tetragonal In6Ni4La (space group I-42m, no. 121) by phonons alone in r2SCAN, at 300 K => electron λ_mfp (300 K, r2SCAN, any SOC correction applied) 6.9 nm, phonon contribution to the electrical resistivity at 300 K at the r2SCAN level, with any spin-orbit coupling (SOC) correction included 55.52 uOhm cm